Calculated properties

Bi4Se3S3 (Pmc21) by r2SCAN+D4 -> density 7.24 g/cm³, energy above competing phases 12 meV/atom
CoAl on AlGaAs2(110) by r2SCAN with HSE06 band edges (remark: this method failed a lab check: a barrier's change between two contacts on one III–V crystal; this method failed a lab check: a barrier's change between two nitrides or other such compounds on Si or Ge) -> electron barrier 0.655 eV, hole barrier 1.08 eV
PbCl2(100)/tetragonal BaTiO3(100) interface by r2SCAN+rVV10 with HSE06 band edges -> valence offset (film less substrate) -0.107 eV, conduction offset (film less substrate) 0.867 eV
BiSe2(10-1) covered by Ta4N5(100) by r2SCAN+rVV10 -> shortest distance across 2.44 Å